First-principles data

LDA gives Al2In3P2Sb3 (space group R3m, No. 160) (remark: doubtful: it includes the strain energy of another functional's geometry) a heat of formation of -0.1 eV atom⁻¹.
PBEsol predicts that BeCd2SeTe2 (space group Imm2, No. 44) has a heat of formation of -0.4 eV atom⁻¹.